DFT results

DFT-r2SCAN predicts that ordered GaP₀.₅As₀.₅ (P4̄m2, no. 115) (in the unit cell of Al₂PAs) has a polycrystalline shear modulus in the Voigt-Reuss-Hill approximation of 52.02 GPa, a Young's modulus (Voigt–Reuss–Hill average) of 127.2 GPa, a C11 of 154.6 GPa, a C12 of 22.95 GPa and a C13 of 51.62 GPa.

PET-MAD-S 1.6 (machine-learned potential) gives In₂BiSbTe₄ (C2/m, no. 12) a polycrystalline shear modulus in the Voigt-Reuss-Hill approximation of 15.49 GPa, a Young's modulus (Voigt–Reuss–Hill average) of 39.85 GPa, a Poisson's ratio (Hill) of 0.287, a vL (polycrystal) of 2.780 km/s, a transverse acoustic velocity vT in polycrystalline form of 1.520 km/s and a Debye characteristic temperature from elastic data of 157.1 K.

SevenNet-0 (machine-learned potential) gives PbFeCO₂ (P4/mmm, no. 123) a polycrystalline shear modulus in the Voigt-Reuss-Hill approximation of 35.14 GPa, a Young's modulus (Voigt–Reuss–Hill average) of 93.52 GPa, a C11 of 131.4 GPa, a C12 of 88.37 GPa, a C13 of 67.03 GPa and a C33 of 125.2 GPa.

PET-OMAD-S (machine-learned potential) gives niningerite (magnesium sulfide) a polycrystalline shear modulus in the Voigt-Reuss-Hill approximation of 54.11 GPa, a Young's modulus (Voigt–Reuss–Hill average) of 129.6 GPa, a C11 of 144.7 GPa, a C12 of 34.62 GPa, a C44 of 53.51 GPa and a Poisson's ratio (Hill) of 0.197.

PET-OMAD-S+D3(BJ) (machine-learned potential) predicts that HgZnSe2 (P-3m1) has a polycrystalline shear modulus in the Voigt-Reuss-Hill approximation of 10.99 GPa, a Young's modulus (Voigt–Reuss–Hill average) of 29.77 GPa and a Poisson's ratio (Hill) of 0.355.

MACE-MPA-0 (machine-learned potential) predicts that Mg₂Co₃Ni₃C₂ (P4mm, no. 99) has a polycrystalline shear modulus in the Voigt-Reuss-Hill approximation of 72.43 GPa, a Young's modulus (Voigt–Reuss–Hill average) of 188.8 GPa and a ΔE vs. P4̄m2 order of -12.98 meV/atom.

MACE-MPA-0 (machine-learned potential) predicts that MgSnGe₂O₇ (C2, no. 5) has a polycrystalline shear modulus in the Voigt-Reuss-Hill approximation of 49.19 GPa, a Young's modulus (Voigt–Reuss–Hill average) of 131.4 GPa, a Poisson's ratio (Hill) of 0.335, a vL (polycrystal) of 6.434 km/s, a transverse acoustic velocity vT in polycrystalline form of 3.202 km/s and a Debye characteristic temperature from elastic data of 459.8 K.

MACE-MPA-0 (machine-learned potential) predicts that In₄PAs₂Sb (Pm, no. 6) has a polycrystalline shear modulus in the Voigt-Reuss-Hill approximation of 19.47 GPa and a Young's modulus (Voigt–Reuss–Hill average) of 51.70 GPa.

PET-OMAD-S (machine-learned potential) gives Ga₂CS (P3m1, no. 156) a polycrystalline shear modulus in the Voigt-Reuss-Hill approximation of 55.66 GPa, a Young's modulus (Voigt–Reuss–Hill average) of 138.3 GPa, a C11 of 210.2 GPa, a C12 of 62.40 GPa, a C13 of 30.11 GPa and a C33 of 155.8 GPa.

MACE-MPA-0 (machine-learned potential) predicts that Ni₇Ru (Fm3̄m, no. 225) has a polycrystalline shear modulus in the Voigt-Reuss-Hill approximation of 97.14 GPa, a Young's modulus (Voigt–Reuss–Hill average) of 253.6 GPa, a C11 of 298.5 GPa, a C12 of 176.2 GPa, a C44 of 132.5 GPa and a Poisson's ratio (Hill) of 0.305.

PET-OMat-S (machine-learned potential) gives hexagonal sodium antimonide a polycrystalline shear modulus in the Voigt-Reuss-Hill approximation of 10.98 GPa, a Young's modulus (Voigt–Reuss–Hill average) of 27.34 GPa, a C11 of 37.85 GPa, a C12 of 13.67 GPa, a C13 of 3.91 GPa and a C33 of 42.52 GPa.

SevenNet-l3i5+D3(BJ) (machine-learned potential) predicts that Y2HfTiO7 (Cm) has a polycrystalline shear modulus in the Voigt-Reuss-Hill approximation of 33.36 GPa, a Young's modulus (Voigt–Reuss–Hill average) of 91.04 GPa, a Poisson's ratio (Hill) of 0.365, a vL (polycrystal) of 5.595 km/s, a transverse acoustic velocity vT in polycrystalline form of 2.582 km/s and a Debye characteristic temperature from elastic data of 346.8 K.

PET-OMat-S+D3(BJ) (machine-learned potential) gives MgZnSe2 (R3m) a polycrystalline shear modulus in the Voigt-Reuss-Hill approximation of 19.70 GPa, a Young's modulus (Voigt–Reuss–Hill average) of 52.76 GPa, a C11 of 86.68 GPa, a C12 of 40.42 GPa, a C13 of 35.67 GPa and a C33 of 95.40 GPa.

MACE-MPA-0 (machine-learned potential) gives TaNb7P8 (P2/m) a polycrystalline shear modulus in the Voigt-Reuss-Hill approximation of 59.29 GPa and a Young's modulus (Voigt–Reuss–Hill average) of 152.1 GPa.

SevenNet-0+D3(BJ) (machine-learned potential) gives ordered GaP₀.₆₂₅As₀.₃₇₅ (Pm, no. 6) a polycrystalline shear modulus in the Voigt-Reuss-Hill approximation of 29.60 GPa and a Young's modulus (Voigt–Reuss–Hill average) of 78.44 GPa.

PET-OMat-S (machine-learned potential) predicts that HgCdS2 (P3m1) (on the lattice of HgZnS2) has a polycrystalline shear modulus in the Voigt-Reuss-Hill approximation of 9.19 GPa, a Young's modulus (Voigt–Reuss–Hill average) of 26.65 GPa, a C11 of 95.94 GPa, a C12 of 80.63 GPa, a C13 of 81.55 GPa and a C33 of 124.7 GPa.

MACE-MPA-0 (machine-learned potential) predicts that KScZr2O6 (Amm2) has a polycrystalline shear modulus in the Voigt-Reuss-Hill approximation of 30.82 GPa, a Young's modulus (Voigt–Reuss–Hill average) of 85.22 GPa, a Poisson's ratio (Hill) of 0.383, a vL (polycrystal) of 6.304 km/s, a transverse acoustic velocity vT in polycrystalline form of 2.749 km/s and a Debye characteristic temperature from elastic data of 376.8 K.

DFT-PBE gives Ga₂AlP₃ (P3m1, no. 156) a polycrystalline shear modulus in the Voigt-Reuss-Hill approximation of 49.89 GPa, a Young's modulus (Voigt–Reuss–Hill average) of 123.6 GPa, a C11 of 154.3 GPa, a C12 of 46.13 GPa and a C13 of 36.48 GPa.

EAM (force field) predicts that CoAu4 (P-1) has a polycrystalline shear modulus in the Voigt-Reuss-Hill approximation of 36.36 GPa, a Young's modulus (Voigt–Reuss–Hill average) of 102.1 GPa, an ω_max(Γ) of the simulation cell of 153.4 1/cm, a Poisson's ratio (Hill) of 0.405, a vL (polycrystal) of 3.567 km/s and a transverse acoustic velocity vT in polycrystalline form of 1.429 km/s.

MACE-MPA-0 (machine-learned potential) predicts that Be3MgO4 (Pm) has a polycrystalline shear modulus in the Voigt-Reuss-Hill approximation of 89.92 GPa, a Young's modulus (Voigt–Reuss–Hill average) of 229.9 GPa, a Poisson's ratio (Hill) of 0.279, a vL (polycrystal) of 10.07 km/s, a transverse acoustic velocity vT in polycrystalline form of 5.580 km/s and a Debye characteristic temperature from elastic data of 914.4 K.

PET-OMat-S (machine-learned potential) gives Al₂TaVO₈ (Cm, no. 8) a polycrystalline shear modulus in the Voigt-Reuss-Hill approximation of 75.33 GPa, a Young's modulus (Voigt–Reuss–Hill average) of 196.5 GPa, a Poisson's ratio (Hill) of 0.304, a vL (polycrystal) of 7.363 km/s, a transverse acoustic velocity vT in polycrystalline form of 3.908 km/s and a Debye characteristic temperature from elastic data of 574.2 K.

DFT-r2SCAN gives In₂Al₂As₃Bi (Pm, no. 6) a polycrystalline shear modulus in the Voigt-Reuss-Hill approximation of 31.51 GPa, a Young's modulus (Voigt–Reuss–Hill average) of 79.99 GPa, a Poisson's ratio (Hill) of 0.270, a vL (polycrystal) of 4.311 km/s and a transverse acoustic velocity vT in polycrystalline form of 2.422 km/s.

DFT-PBEsol gives ZnSnN2 (R-3m) (remark: doubtful: the cell is unstable against strain in DFT) a polycrystalline shear modulus in the Voigt-Reuss-Hill approximation of 44.70 GPa, a Young's modulus (Voigt–Reuss–Hill average) of 124.2 GPa, a C11 of 374.8 GPa, a C12 of 122.6 GPa, a C13 of 87.17 GPa and a C33 of 337.9 GPa.

MACE-MPA-0 (machine-learned potential) predicts that ScTaGa₂ (Pmmm, no. 47) has a polycrystalline shear modulus in the Voigt-Reuss-Hill approximation of 60.04 GPa, a Young's modulus (Voigt–Reuss–Hill average) of 154.7 GPa, a Poisson's ratio (Hill) of 0.289, a vL (polycrystal) of 4.793 km/s, a transverse acoustic velocity vT in polycrystalline form of 2.613 km/s and a Debye characteristic temperature from elastic data of 335.8 K.

GFN1-xTB (tight binding) gives wurtzite SiGe (P63mc) a polycrystalline shear modulus in the Voigt-Reuss-Hill approximation of 38.04 GPa, a Young's modulus (Voigt–Reuss–Hill average) of 97.73 GPa, an energy relative to the Pm phase of 12.89 meV/atom, a Poisson's ratio (Hill) of 0.285 and a Vickers hardness HV from an empirical formula of 5.744 GPa.

DFT-PBEsol gives Hf₂Pd (I4/mmm, no. 139) a polycrystalline shear modulus in the Voigt-Reuss-Hill approximation of 61.76 GPa, a Young's modulus (Voigt–Reuss–Hill average) of 162.9 GPa, a C11 of 239.1 GPa, a C12 of 101.2 GPa, a C13 of 125.5 GPa and a C33 of 175.9 GPa.

DFT-r2SCAN gives AlBNP (P3m1, no. 156) a polycrystalline shear modulus in the Voigt-Reuss-Hill approximation of 127.5 GPa, a Young's modulus (Voigt–Reuss–Hill average) of 308.4 GPa, a C11 of 393.7 GPa, a C12 of 83.45 GPa and a C13 of 57.92 GPa.

PET-OMat-S (machine-learned potential) predicts that LiPd₄Au₂Cd (Pmmm, no. 47) has a polycrystalline shear modulus in the Voigt-Reuss-Hill approximation of 25.27 GPa and a Young's modulus (Voigt–Reuss–Hill average) of 70.55 GPa.

MACE-MPA-0 (machine-learned potential) gives CdZnSn₂O₆ (R3, no. 146) a polycrystalline shear modulus in the Voigt-Reuss-Hill approximation of 35.50 GPa, a Young's modulus (Voigt–Reuss–Hill average) of 97.55 GPa, a C11 of 248.0 GPa, a C12 of 124.5 GPa, a C13 of 74.79 GPa and a C33 of 161.9 GPa.

MACE-MPA-0 (machine-learned potential) gives erbium niobate (ErNbO₄) (Cmmm, no. 65) a polycrystalline shear modulus in the Voigt-Reuss-Hill approximation of 77.09 GPa, a Young's modulus (Voigt–Reuss–Hill average) of 200.0 GPa, a Poisson's ratio (Hill) of 0.297, a vL (polycrystal) of 6.333 km/s, a transverse acoustic velocity vT in polycrystalline form of 3.402 km/s and a Debye characteristic temperature from elastic data of 475.3 K.

PET-OMat-S (machine-learned potential) predicts that CuPTe2 (R-3m) has a polycrystalline shear modulus in the Voigt-Reuss-Hill approximation of 29.59 GPa, a Young's modulus (Voigt–Reuss–Hill average) of 77.55 GPa, a C11 of 111.7 GPa, a C12 of 49.65 GPa, a C13 of 53.32 GPa and a C33 of 82.76 GPa.

PET-OMat-S (machine-learned potential) predicts that Fe₂PdPtNi₄ (Pmm2, no. 25) has a polycrystalline shear modulus in the Voigt-Reuss-Hill approximation of 85.42 GPa, a Young's modulus (Voigt–Reuss–Hill average) of 209.8 GPa, a Poisson's ratio (Hill) of 0.228, a vL (polycrystal) of 4.718 km/s, a transverse acoustic velocity vT in polycrystalline form of 2.800 km/s and a Debye characteristic temperature from elastic data of 399.4 K.